DFT results

Calculations on Sc6Ge2PS3 (P-1) with LDA yield a DOS within ~0.4 eV of EF of 0.275 states/eV per atom.

Calculations on La substituting for Ba in BaEu2NiO5 (Immm) (sublattice concentration 1/4) with PBEsol yield a DOS within ~0.4 eV of EF of 1.587 states/eV per atom, a spin polarization near EF of 91.08 % and a largest single-site spin moment (m_max) of 6.258 μB.

Calculations on the neutral Te vacancy in Y3GeTe2 (Immm) (30-site supercell) with PBEsol yield a DOS within ~0.4 eV of EF of 0.366 states/eV per atom.

With HSE12s, we obtain for Ni substituting for Cu in Co2CuAl3 (P4/mmm) (sublattice concentration 1/4) a DOS within ~0.4 eV of EF of 0.195 states/eV per atom.

With r²SCAN+D3(BJ)-ATM+SOC, we obtain for As substituting for Ru in B2 TiRu (Pm-3m) (1 in 16) a DOS within ~0.4 eV of EF of 0.409 states/eV per atom.

Calculations on SrIrNiZn (R3m) with HSE06 yield a DOS within ~0.4 eV of EF of 0.384 states/eV per atom.

Calculations on In substituting for Ir in Sc2IrAg (P4/mmm) (sublattice concentration 1/8) with HISS yield a DOS within ~0.4 eV of EF of 0.429 states/eV per atom.

Calculations on Pb substituting for Sn in Sr3Ru4Sn4 (I-43m) (25% Pb-doped) with HSE06 yield a DOS within ~0.4 eV of EF of 0.519 states/eV per atom.

With PBEsol, we obtain for the neutral B self-interstitial in Ti4BTe2 (I4/m) (28-site supercell) a DOS within ~0.4 eV of EF of 0.709 states/eV per atom.

Calculations on Zr4S5SeTe2 (Pm) with r2SCAN (remark: doubtful: the average over energy may be far from the value at the Fermi level itself, and can even change the other way) yield a DOS within ~0.4 eV of EF of 0.119 states/eV per atom.

Calculations on Al substituting for Sn (site 1 of 2) in Mn2FeSn3 (Cmmm) (sublattice concentration 1/18) with HSE06 yield a DOS within ~0.4 eV of EF of 0.320 states/eV per atom, a spin polarization near EF of 4.64 %, a total magnetization of the cell of 61.22 μB and a largest single-site spin moment (m_max) of 4.098 μB.

Calculations on the neutral W vacancy in Nb3W (R-3m) (32-site supercell) with PBEsol yield a DOS within ~0.4 eV of EF of 1.108 states/eV per atom.

Calculations on Y3ZrO (R-3m) with optB88-vdW yield a DOS within ~0.4 eV of EF of 1.121 states/eV per atom.

Calculations on AgZnGa (P3m1) with BEEF-vdW yield a DOS within ~0.4 eV of EF of 0.352 states/eV per atom.

Calculations on a neutral N interstitial in K2ZrTaO6 (Fm-3m) (30-atom cell) with HSE06 yield a DOS within ~0.4 eV of EF of 0.002 states/eV per atom.

Calculations on a neutral Pt-on-Se antisite defect in Ti3PtSe6 (R-3) (30-site supercell) with PBEsol (remark: doubtful: the average over energy may be far from the value at the Fermi level itself, and can even change the other way) yield a DOS within ~0.4 eV of EF of 0.521 states/eV per atom.

Calculations on a neutral O interstitial in Zr4C2SbAs (P-6m2) (32-site supercell) with vdW-DF-cx yield a DOS within ~0.4 eV of EF of 0.409 states/eV per atom.

Calculations on Pt2STe3 (C2/m) with HSE06+D3(BJ) yield a DOS within ~0.4 eV of EF of 0.158 states/eV per atom.

Calculations on Ba3Zn4Ga2 (C2/m) with SG4 (remark: doubtful: the cells may differ in a second way, such as a distortion that only some of them made, so their differences needn't come from the stated change) yield a DOS within ~0.4 eV of EF of 0.855 states/eV per atom.

With r²SCAN+D3(BJ), we obtain for SnGe4 (Cm) a DOS within ~0.4 eV of EF of 0.032 states/eV per atom.

With PBEsol, we obtain for the neutral Ag vacancy (site 6 of 7) in AuAg12Sn3 (Amm2) (32-site supercell) a DOS within ~0.4 eV of EF of 0.297 states/eV per atom.

Calculations on Al substituting for Ga (site 1 of 5) in Ba2CuGa7 (C222) (sublattice concentration 1/21) with HSE06 (remark: doubtful) yield a DOS within ~0.4 eV of EF of 0.293 states/eV per atom.

Calculations on Li substituting for Zn in La2Rh3ZnP4 (P-4m2) (sublattice concentration 1/4) with HSE06 yield a DOS within ~0.4 eV of EF of 0.286 states/eV per atom.

Calculations on Hf3Si2 (P4/mbm) with PBEsol yield a DOS within ~0.4 eV of EF of 0.644 states/eV per atom.